Calculated properties

[SevenNet-0 (machine-learned potential)] BaMgAu intermetallic (P-62m, #189), +3% uniaxial strain along [11-20] (remark: doubtful: it relaxed to a cell whose proportions differ from the given one's by over 8%): E(ε) − E(0) = 0.617 meV/atom, uniaxial stress (+ tensile, − compressive) = 0.041 GPa
[CHGNet 0.3.0 (machine-learned potential)] beta-PbO2 (P42/mnm), +3% biaxial strain in the (001) plane, other dimensions held: E(ε) − E(0) = 12.88 meV/atom, mean in-plane normal stress in the tension-positive convention = 4.226 GPa
[PET-OMAD-S (machine-learned potential)] TaGe2 (Pnma), +1% uniaxial strain along [100]: E(ε) − E(0) = 1.009 meV/atom, uniaxial stress (+ tensile, − compressive) = 1.945 GPa
[r²SCAN] 87R-silicon carbide (R3m, #160), -1.5% uniaxial strain along [1-100]: E(ε) − E(0) = 3.663 meV/atom, uniaxial stress (+ tensile, − compressive) = -7.594 GPa
[PET-OMAD-S (machine-learned potential)] CaZnSi (P63/mmc), -2.25% biaxial strain in the (0001) plane, other dimensions held: E(ε) − E(0) = 12.25 meV/atom, mean in-plane normal stress in the tension-positive convention = -4.615 GPa
[r²SCAN] ordered Co3Si0.5Ge1.5 (Cm, #8), -1.2% uniaxial strain along [001]: E(ε) − E(0) = 1.466 meV/atom, uniaxial stress (+ tensile, − compressive) = -3.153 GPa
[MACE-MPA-0 (machine-learned potential)] Ta3Os intermetallic (Pm-3n, #223), +0.75% uniaxial strain along [110]: E(ε) − E(0) = 0.615 meV/atom, uniaxial stress (+ tensile, − compressive) = 1.546 GPa
[PET-MAD-S 1.6 (machine-learned potential)] KSeO4 (P-1, #2), +2.25% uniaxial strain along [100], other dimensions held: E(ε) − E(0) = 0.741 meV/atom, uniaxial stress (+ tensile, − compressive) = 0.601 GPa